Simulation summary

A (100) slab of tetragonal magnesium silicide (P4/nmm) (8.3-Å-thick slab) was studied in HSE06, where its WF equals 3.64 eV. A (100) slab of monoclinic Ag₄Zn (C2/m) (9.5-Å-thick slab) was studied in r²SCAN, where its WF equals 3.97 eV. A (101̄0) slab of rhombohedral Fe₂PtNi (R3̄m) (6.0-Å-thick slab) was studied in GGA-PBEsol, where its WF equals 4.86 eV. A (112̄0) surface slab of TaMo₂C (approximately 8 Å thick, indexed in the ordered unit cell, with W on the outermost Mo sites) was studied in r²SCAN, where its WF equals 4.09 eV. Within r²SCAN, a (110) slab of tetragonal V₃PdCu (I4mm) (4.2-Å-thick slab) is found to have a WF of 4.47 eV. Within GGA-PBEsol, a (001) slab of orthorhombic CaGaAl₂ (Pnma) (5.6-Å-thick slab) (remark: doubtful) is found to have a WF of 3.85 eV. A (101̄0) slab of hexagonal La₃FeGa₃Ge₂ (P6̄2m) (18.5-Å-thick slab) was studied in N12, where its WF equals 2.52 eV. A nanosheet of monoclinic PtV₂Se₆ (C2/m) (2L) was studied in r2SCAN+D3(BJ), where its WF equals 5.61 eV. Within rVV10, a sheet of HfZrS2Te2 (P2/m) (1 layer) is found to have a WF of 5.15 eV. Within LDA, the (110) surface of Hf2TiNi (P4/mmm) (8.8 Å film) is found to have a WF of 3.40 eV. Within HSE06, a (100) slab of tetragonal Sc₂RuZn₄ (P4/nmm) (10.0-Å-thick slab) is found to have a WF of 3.99 eV. Within HSE06, a (100) slab of tetragonal BaCuBiAs (P4/nmm) (4.4-Å-thick slab) (remark: doubtful) is found to have a WF of 4.16 eV.